First-principles data

## amorphous Al2O3 with 7.2 OH per nm², reaction [C2H3O2]* + WF6 → F* + [C2H3O2]WF5* at a full inhibitor layer of acetic acid (bound by AcOH + OH* → C2H3O2* + H2O; 5.4 per nm²), 1.11 nm² cell, gas at 10 Pa
transition-state theory on r²SCAN+rVV10 results
remark: not checked against measurements; an unconfirmed saddle; one patch of a glass that a learned potential made; other bonds change too; the reference layer relaxed to a lower form; the slab has a lower form; with estimated vibrations
Arrhenius activation energy of the reaction from the adsorbed state (400 °C): 1.41 eV
log10 of the prefactor of the reaction from the adsorbed state in s⁻¹ (400 °C): 13.3
log10 of the rate constant of the reaction from the adsorbed state in s⁻¹ (400 °C): 2.7
log10 of the reverse rate constant in s⁻¹ (400 °C): 6.6
log10 of the forward rate per site in s⁻¹, ignoring the reverse reaction (400 °C): -7.6

## methylated amorphous SiO2 (a model of SiOCH), with 2.8 Si-CH3 and 1.4 OH per nm², reaction O-H* + Si(nPr)(OMe)3 → O-Si(nPr)(OMe)2* + MeOH (Si(nPr)(OMe)3 = trimethoxy(propyl)silane), 1.45 nm² cell, gas at 10 Pa
transition-state theory on ωB97M-V//r²SCAN+rVV10 results
remark: r2SCAN+rVV10 missed its lab check on sticking probabilities; one patch of a glass that a learned potential made; the saddle covers only part of the step; the slab may have a lower form
Arrhenius activation energy of the reaction from the adsorbed state (250 °C): 1.17 eV
log10 of the rate constant of the reaction from the adsorbed state in s⁻¹ (250 °C): -0.6
log10 of the reverse rate constant in s⁻¹ (250 °C): -1.9
log10 of the reaction probability per collision (250 °C): -11.1

## a-Si3N4 surface bearing 4.3 NH2 groups and 4.3 NH groups per nm², reaction N-H* + Mo(NtBu)2(NMe2)2 → N-Mo(NtBu)2(NMe2)* + HNMe2 (Mo(NtBu)2(NMe2)2 = bis(tert-butylimido)bis(dimethylamido)molybdenum), 10 Pa gas pressure, 2.33 nm² cell
transition-state theory on ωB97M-V//r²SCAN+rVV10 results
remark: r2SCAN+rVV10 missed its lab check on sticking probabilities; its edge-sharing tetrahedra may be unusually reactive; one patch of a glass that a learned potential made; the slab has a lower form
Arrhenius activation energy of the reaction from the adsorbed state (250 °C): 0.73 eV
log10 of the rate constant of the reaction from the adsorbed state in s⁻¹ (250 °C): 2.9
log10 of the reverse rate constant in s⁻¹ (250 °C): 11.0
log10 of the reaction probability per collision (250 °C): -5.4

## clean (111) surface of copper, reaction HfCl4 → HfCl3* + Cl* at a full inhibitor layer of pyridine (bound by pyridine → C5H4N* + ½ H2; 4.7 per nm²), 10 Pa gas pressure, 1.48 nm² cell
transition-state theory on r²SCAN+rVV10 results
remark: not checked against measurements; the inhibitors move aside, over an unknown barrier; with estimated vibrations
Arrhenius activation energy of the reaction from the adsorbed state (250 °C): 0.86 eV
log10 of the prefactor of the reaction from the adsorbed state in s⁻¹ (250 °C): 12.7
log10 of the rate constant of the reaction from the adsorbed state in s⁻¹ (250 °C): 4.5
log10 of the reverse rate constant in s⁻¹ (250 °C): 10.4
log10 of the forward rate per site in s⁻¹, ignoring the reverse reaction (250 °C): -5.3